DFT results

At the DFT-PBEsol level, Mn2HfBa3O9 (P-3m1) (applied [0001]–[11-20] shear of +1.5%) shows a computed min. direct gap of 1.373 eV.
At the DFT-r2SCAN level, InLaS2 (R-3m) shows an electron band mass of 1.72 m_e.
According to DFT-HSE06, Pb3Sc2O6 (I4/mmm) has a crystal density of 7.915 g/cm3, a ⟨dNN⟩ of 2.146 Å, an a of 4.074 Å, a unit cell dimension c of 20.42 Å and a mean distance between the Pb site and its first-shell neighbors of 2.599 Å.
At the DFT-HSE06 level, RhCoNb6 (Pm-3) shows a computed VBM–CBM gap of 0.00 eV.
According to SevenNet-0 (machine-learned potential), NdSF (P4/nmm) has a formation energy per atom of -3.00 eV per atom.
At the DFT-r2SCAN level, MgB2GeO6 (R-3) shows a median ħω of optical transitions of 12.79 eV.
According to DFT (LDA), Ge3S2Te4 (P3m1) (P = 1 GPa) has a volume per atom of 23.3 Å³ per atom.
At the DFT-HSE06 level, Cr3Te2Se2 (C2/m) (magnetic moments reversed on every other (010) plane) (remark: doubtful: it includes the strain energy of another functional's geometry) shows an energy difference ΔE relative to the ferromagnetically initialised solution of 88.05 meV per Cr atom.
At the r²SCAN+D3(BJ) level, NbTa2TiS8 (P2/m) shows a volume per atom of 19.3 Å³ per atom.
At the DFT-PBEsol level, InAl3Zn4La4 (Pm) (under uniaxial strain of -2.25% in the [100] direction) shows a density of electronic states g(E) within roughly 0.4 eV on either side of the Fermi level of 0.627 states/eV per atom, an energy relative to the unstrained structure of 2.920 meV atom⁻¹ and a uniaxial stress σ (positive in tension) of -1.811 GPa.
At the OFR2 level, HfZr2Ag (P4/mmm) (-1% biaxial strain in the (110) plane) shows a density of electronic states g(E) within roughly 0.2 eV on either side of the Fermi level of 0.800 states/eV per atom, a mean Fermi speed of 2.865 10⁵ m/s, an energy relative to the unstrained structure of 1.942 meV atom⁻¹ and a mean in-plane stress (negative in compression) of -1.456 GPa.
According to MACE-MPA-0 (machine-learned potential), InGa4N5 (Cm) has a lowest Γ-point phonon frequency excluding acoustic modes (imaginary reported as negative) of 102.0 cm^-1.